DFT results

According to r2SCAN, Mg6ZnIn (space group #187) has an interband ε2 (3 eV) of 5.1 and an interband ε2 (5 eV) of 0.85.
At the r2SCAN level, Au3In2Si (space group Cmcm) shows an interband ε2 (3 eV) of 8.7 and an interband ε2 (5 eV) of 4.2.
According to r2SCAN, ScAu2In2 (space group #59) has an interband ε2 (0.5 eV) of 56, an interband ε2 (0.75 eV) of 28, an interband ε2 (1 eV) of 25, an interband ε2 (1.25 eV) of 28, an interband ε2 (1.5 eV) of 28 and an interband ε2 (2 eV) of 30.
At the r2SCAN level, Hf6GaAs2 (space group P-62m) shows an interband ε2 (3 eV) of 9.8 and an interband ε2 (5 eV) of 10.
At the r2SCAN level, LaAu4Ga4 (space group #137) shows an interband ε2 (3 eV) of 14 and an interband ε2 (5 eV) of 5.1.
At the r2SCAN level, Ca2Pd3Al (space group R-3m) shows an interband ε2 (0.5 eV) of 25, an interband ε2 (0.75 eV) of 46, an interband ε2 (1 eV) of 41, an interband ε2 (1.25 eV) of 36, an interband ε2 (1.5 eV) of 29 and an interband ε2 (2 eV) of 12.
At the r2SCAN level, SrCaMgZn (space group P4mm) shows an interband ε2 (0.5 eV) of 90, an interband ε2 (0.75 eV) of 28, an interband ε2 (1 eV) of 12, an interband ε2 (1.25 eV) of 9.5, an interband ε2 (1.5 eV) of 11 and an interband ε2 (2 eV) of 9.9.
According to r2SCAN, Mg4NiCu2 (space group #166) has an interband ε2 (3 eV) of 8.6 and an interband ε2 (5 eV) of 3.2.
According to r2SCAN, LaHf2Rh2 (space group I4/mmm) has an interband ε2 (3 eV) of 15 and an interband ε2 (5 eV) of 11.
According to r2SCAN, Sc4RhZn2In (space group #166) has an interband ε2 (0.5 eV) of 69, an interband ε2 (0.75 eV) of 48, an interband ε2 (1 eV) of 21, an interband ε2 (1.25 eV) of 18, an interband ε2 (1.5 eV) of 17 and an interband ε2 (2 eV) of 14.
According to r2SCAN, Ta3Ru2Pt (space group #65) has an interband ε2 (3 eV) of 22 and an interband ε2 (5 eV) of 13.
At the r2SCAN level, Pt6Zn5In (space group #71) shows an interband ε2 (3 eV) of 10 and an interband ε2 (5 eV) of 6.5.
According to r2SCAN, SrRuCuGe2 (space group #119) has an interband ε2 (3 eV) of 11 and an interband ε2 (5 eV) of 6.6.
According to r2SCAN, La3Pd2Sn4 (space group #12) has an interband ε2 (3 eV) of 11 and an interband ε2 (5 eV) of 8.6.
At the r2SCAN level, Mg4Pt2Ga3 (space group C2/m) shows an interband ε2 (3 eV) of 12 and an interband ε2 (5 eV) of 6.0.
At the r2SCAN level, Ca2ZnIn3 (space group #8) shows an interband ε2 (3 eV) of 15 and an interband ε2 (5 eV) of 4.4.
According to r2SCAN, Ti4SnC2As (space group #187) has an interband ε2 (3 eV) of 16 and an interband ε2 (5 eV) of 12.
At the r2SCAN level, ZrAg4 (space group #87) shows an interband ε2 (0.5 eV) of 27, an interband ε2 (0.75 eV) of 25, an interband ε2 (1 eV) of 34, an interband ε2 (1.25 eV) of 40, an interband ε2 (1.5 eV) of 33 and an interband ε2 (2 eV) of 19.
At the r2SCAN level, BaPdAg2Ga4 (space group R-3m) shows an interband ε2 (3 eV) of 11 and an interband ε2 (5 eV) of 5.9.
According to r2SCAN+rVV10, Ca2LaCu2Ge2 (space group #166) has an interband ε2 (3 eV) of 6.7 and an interband ε2 (5 eV) of 6.6.
At the r2SCAN level, Y3ScGa12 (space group P4/mmm) shows an interband ε2 (0.5 eV) of 60, an interband ε2 (0.75 eV) of 23, an interband ε2 (1 eV) of 19, an interband ε2 (1.25 eV) of 36, an interband ε2 (1.5 eV) of 43 and an interband ε2 (2 eV) of 34.
According to r2SCAN, Y2Cu4SnGe3 (space group #115) has an interband ε2 (0.5 eV) of 37, an interband ε2 (0.75 eV) of 28, an interband ε2 (1 eV) of 19, an interband ε2 (1.25 eV) of 21, an interband ε2 (1.5 eV) of 19 and an interband ε2 (2 eV) of 21.
At the r2SCAN level, Mg2TiRh4In (space group #123) shows an interband ε2 (0.5 eV) of 36, an interband ε2 (0.75 eV) of 37, an interband ε2 (1 eV) of 35, an interband ε2 (1.25 eV) of 26, an interband ε2 (1.5 eV) of 24 and an interband ε2 (2 eV) of 22.
At the r2SCAN level, Pd4Ag3Bi (space group I4/mmm) shows an interband ε2 (0.5 eV) of 48, an interband ε2 (0.75 eV) of 39, an interband ε2 (1 eV) of 41, an interband ε2 (1.25 eV) of 27, an interband ε2 (1.5 eV) of 21 and an interband ε2 (2 eV) of 16.